Simulation summary

Q: What does HSE12 give for zinc silicon diarsenide (R3m, rhombohedral)?
A: The minimum optical phonon frequency ω_min at the Γ point (imaginary modes negative) is 67.75 cm^-1.

Q: What does HSE06 give for intermetallic Fe9AlZn2 (P-3m1, trigonal)?
A: The atomic volume is 13.0 Å^3/atom.